Computed values

Within PBE+D3, Al2SeS [R3m] (remark: doubtful: it includes the strain energy of another functional's geometry) is found to have an energy of formation of -0.84 eV per atom.

Pb substituting for Al in ScAl2As3 [P-6m2] (25% Pb) was studied in PBEsol, where its lattice constant a equals 3.789 Å, its lattice constant c equals 9.729 Å, its mean distance from the doped site to its 8 nearest neighbours equals 3.146 Å and its change in volume per atom equals 7.692 %.

A (101̄1)-oriented surface of Mg₂CaSb₂ [P3̄m1] (7.1 Å thick layer) was studied in r2SCAN, where its computed smallest direct gap equals 1.471 eV.

Mg3CdH5F3 [Amm2] was studied in PBE0, where its computed widest gap near the Fermi level equals 4.784 eV and its computed gap between filled and empty levels equals 4.784 eV.

A neutral missing N atom (next to 6 Ti) in Ti₄ZrHfN₆ [P1̄] (vs. pure elements, 24 atoms/cell) was studied in r2SCAN, where its defect formation energy equals 3.08 eV.

A (110)-oriented surface of CoFeCrSi [F4̄3m] (4.0 Å thick layer) was studied in revPBE, where its work function equals 4.36 eV.

Within PBE, a (112̄0)-oriented surface of SnGe₂SeTe₂ [P3m1] (8.3 Å thick layer) is found to have an electron affinity of 4.00 eV.

Within SevenNet-l3i5+D3(BJ) (machine-learned potential), a sheet of In3Ga3S2Se4 [Cm] (1 layer) is found to have a cleavage energy of 0.27 J/m².

Within PBEsol, a Si-for-N substitution in Sc₃NTe₃ [P6̄2m] (site fraction 1/4) is found to have a substitution energy of 3.31 eV.

Within SevenNet-l3i5 (machine-learned potential), a (001)-oriented surface of monoclinic hafnium oxide (7.9 Å thick layer) is found to have a surface energy of 1.22 J/m².

Within MACE-MPA-0 (machine-learned potential), BiSbAsPO₁₀ [P1] is found to have a volume of 14.2 Å³ per atom.

GeBiSbTe4 [R3m] was studied in GLLB-SC, where its computed smallest direct gap equals 0.624 eV. When GeBiSbTe4 (trigonal, R-3m) is measured, the band gap is 0.2 eV.